DFT results

Task: estimate the TASK result for V_Ga near the interface of SiO2 on polar Al0.25Ga0.75N surfaces (Al0.25Ga0.75N (000-1) N-face against SiO2, interface 2, 3.9 Å into Al0.25Ga0.75N, site bonded to 4 N) (remark: one site in one model; the same calculation in HSE06 missed its lab check).
Answer: transition level above valence band of Al0.25Ga0.75N (0/-1) 1.04 eV